Calculated properties

1. V_Ga + H near the interface of an amorphous SiO₂ film on amorphous InGaZnO₄, at a depth of 2.6 Å in amorphous InGaZnO₄ from interface 1: HSE06 hybrid DFT (remark: one site in one model) net spin magnetic moment in charge state +1 1 Bohr magnetons, length of the shortest bond formed by the H atom, with O, charge state +1 0.975 angstrom, intrinsic atomic orbital (IAO) partial charge of H in charge state +1 0.39 e, Hirshfeld spin on the main spin-bearing atom, O, q = +1 0.51 Bohr magnetons
2. normal near-interface Si-Si bond with Cl introduced at the site in model 2 of the SiO₂/Si(001) stack, z = 1.9 Å into Si, with z = 0 at interface 1: HSE06 hybrid DFT (remark: one site in one model) net spin magnetic moment in charge state 0 1 Bohr magnetons, length of the shortest bond formed by the Cl atom, with Si, charge state 0 2.1 angstrom, intrinsic atomic orbital (IAO) partial charge of Cl in charge state 0 -0.28 e, Hirshfeld spin on the main spin-bearing atom, Si, q = 0 0.54 Bohr magnetons
3. O vacancy near the interface of SiO₂ on the polar faces of 4H-SiC, 0.7 Å into the amorphous SiO2 from interface 2, the C face, (000-1), of 4H-SiC against SiO2, at a site bonded to 1 C + 1 Si: HSE06 hybrid DFT (remark: one site in one model) net spin magnetic moment in charge state 0 0.00 Bohr magnetons, closest C···Si approach across the vacancy at charge state 0 2.03 angstrom
4. interstitial O near the interface of amorphous Al2O3 on amorphous InGaZnO4, 5.0 Å into the amorphous Al2O3 from interface 2, bonded to 2 Al + 1 O at charge 0, bonded to 3 Al at charge -2: HSE06 hybrid DFT (remark: one site in one model) net spin magnetic moment in charge state -2 0.00 Bohr magnetons, length of the shortest bond formed by the O atom, with Al, charge state -2 1.734 angstrom, intrinsic atomic orbital (IAO) partial charge of O in charge state -2 -0.92 e
5. V_O near the a-HfO₂/a-InGaZn₄O₇ interface, at a depth of 6.7 Å in amorphous InGaZn₄O₇ from interface 1, with 2 Ga and 1 Zn nearest neighbors: HSE06 hybrid DFT (remark: one site in one model) net spin magnetic moment in charge state 0 0.00 Bohr magnetons, shortest Ga–Ga internuclear distance across the vacancy with defect charge q = 0 2.45 angstrom